{"formula": "kesterite Cu2ZnSnSe4", "sg": "I-4", "case": "-4.5% uniaxial strain along [001], other dimensions held", "xc": "PBE", "strain energy [meV per atom]": 12.35, "longitudinal stress in uniaxial tension (+) or compression (−) [GPa]": -3.645}
{"formula": "CaNa2OF2", "sg": "P4/mmm, No. 123", "case": "+1% [001] uniaxial strain", "xc": "PBE", "strain energy [meV per atom]": 0.666, "longitudinal stress in uniaxial tension (+) or compression (−) [GPa]": 1.235}
{"formula": "NbTiO4", "sg": "Cmmm, No. 65", "case": "+3% equibiaxial strain in (001)", "xc": "SevenNet-0 (machine-learned potential)", "strain energy [meV per atom]": 20.23, "mean biaxial stress (tension positive) [GPa]": 9.243}
{"formula": "Ti3NbO8", "sg": "C2/m, No. 12", "case": "-1.2% [100] uniaxial strain", "xc": "MACE-MPA-0 (machine-learned potential)", "strain energy [meV per atom]": 0.585, "longitudinal stress in uniaxial tension (+) or compression (−) [GPa]": -1.381}
{"formula": "BiSb3Se2Te4", "case": "sheet, +1% uniaxial strain along a shortest lattice vector", "xc": "PET-MAD-S 1.6 (machine-learned potential)", "strain energy [meV per atom]": 0.494, "uniaxial stress (tension positive) [N/m]": 0.508}
{"formula": "IrMn3N", "sg": "Pm-3m, No. 221", "case": "-0.5% equibiaxial strain in (001)", "xc": "SevenNet-0 (machine-learned potential)", "strain energy [meV per atom]": 0.175, "mean biaxial stress (tension positive) [GPa]": -0.465}
{"formula": "Pb2Cd2SnTe5", "sg": "R3m", "case": "+0.75% biaxial strain in the (0001) plane", "xc": "r2SCAN", "strain energy [meV per atom]": 0.675, "mean biaxial stress (tension positive) [GPa]": 0.523}
{"formula": "ordered Si0.5Ge0.5", "sg": "Cm, No. 8", "case": "-1.5% [100] uniaxial strain", "xc": "Tersoff (force field)", "strain energy [meV per atom]": 1.811, "longitudinal stress in uniaxial tension (+) or compression (−) [GPa]": -1.636}
{"formula": "Hg4ZnTe5", "sg": "I-4m2", "case": "+0.75% biaxial strain in the (110) plane", "xc": "Stillinger-Weber (force field)", "strain energy [meV per atom]": 0.566, "mean biaxial stress (tension positive) [GPa]": 0.372}
{"formula": "AlNb2C MAX phase", "sg": "P6_3/mmc, No. 194", "case": "-1.5% equibiaxial strain in (0001)", "xc": "PET-OMat-S (machine-learned potential)", "strain energy [meV per atom]": 4.999, "mean biaxial stress (tension positive) [GPa]": -3.801}
{"formula": "Mo3Ta3N4", "sg": "P4mm, No. 99", "case": "-0.5% [110] uniaxial strain", "xc": "SevenNet-0 (machine-learned potential)", "strain energy [meV per atom]": 0.337, "longitudinal stress in uniaxial tension (+) or compression (−) [GPa]": -1.848}
{"formula": "Ti2ZrBa3O9", "sg": "P-3m1, No. 164", "case": "shear strain of +1.5% between the [0001] and [1-100] directions", "xc": "PET-MAD-S 1.6+D3(BJ) (machine-learned potential)", "strain energy [meV per atom]": 1.010, "τ_shear [GPa]": 1.639}
{"formula": "Zr2CN", "sg": "P4/mmm, No. 123", "case": "(001) plane strained biaxially by +2.4%, remaining dimensions unchanged", "xc": "SevenNet-l3i5 (machine-learned potential)", "strain energy [meV per atom]": 23.66, "mean biaxial stress (tension positive) [GPa]": 11.57}
{"formula": "ordered Zr0.25Ti0.75Si", "sg": "Pm, No. 6", "case": "+1.2% equibiaxial strain in (001)", "xc": "PET-OMAD-S (machine-learned potential)", "strain energy [meV per atom]": 3.652, "mean biaxial stress (tension positive) [GPa]": 3.139}
{"formula": "AlGaYN3", "sg": "Imm2, No. 44", "case": "+0.8% equibiaxial strain in (001)", "xc": "PBEsol", "strain energy [meV per atom]": 1.796, "mean biaxial stress (tension positive) [GPa]": 3.416}
{"formula": "ordered InP0.5As0.5", "sg": "Cm, No. 8", "case": "+1% [100] uniaxial strain", "xc": "GFN1-xTB (tight binding)", "strain energy [meV per atom]": 0.490, "longitudinal stress in uniaxial tension (+) or compression (−) [GPa]": 0.575}
{"formula": "Nb3Rh", "sg": "Pm-3n", "case": "+3% uniaxial strain along [110], other dimensions held", "xc": "PET-OMAD-S (machine-learned potential)", "strain energy [meV per atom]": 12.18, "longitudinal stress in uniaxial tension (+) or compression (−) [GPa]": 7.634}
{"formula": "AlGaInScS6", "sg": "R3, No. 146", "case": "(11-20) plane strained biaxially by -1.5%, remaining dimensions unchanged", "xc": "PBE", "strain energy [meV per atom]": 5.830, "mean biaxial stress (tension positive) [GPa]": -3.009}
{"formula": "AuTe2I", "sg": "Pmma, No. 51", "case": "-2.4% axial strain along [010] at fixed cross-section", "xc": "r2SCAN", "strain energy [meV per atom]": 5.415, "longitudinal stress in uniaxial tension (+) or compression (−) [GPa]": -2.322}
{"formula": "CdSiSeTe2", "case": "sheet, +0.5% uniaxial strain in its plane, at right angles to a shortest lattice vector", "xc": "PBE", "strain energy [meV per atom]": -0.014, "uniaxial stress (tension positive) [N/m]": 0.107}
{"formula": "Bi2Se2Te", "case": "isolated sheet, +1.5% in-plane biaxial strain", "xc": "PBEsol+D3(BJ)", "strain energy [meV per atom]": 2.904, "mean in-plane stress (σ_xx + σ_yy)/2 (negative in compression) [N/m]": 1.159}
{"formula": "AuSbS2", "sg": "P4mm", "case": "+2.4% uniaxial strain along [110], other dimensions held", "xc": "PBE+D3(BJ)", "remark": "doubtful", "strain energy [meV per atom]": 5.993}
{"formula": "InSc2N3", "sg": "P-3m1, No. 164", "case": "-2% [0001] uniaxial strain", "xc": "CHGNet 0.3.0+D3(BJ) (machine-learned potential)", "strain energy [meV per atom]": 2.255, "longitudinal stress in uniaxial tension (+) or compression (−) [GPa]": -3.068}
{"formula": "Al2PAs", "sg": "R3m", "case": "+1% biaxial strain in the (0001) plane", "xc": "LDA", "strain energy [meV per atom]": 2.396, "mean biaxial stress (tension positive) [GPa]": 1.771}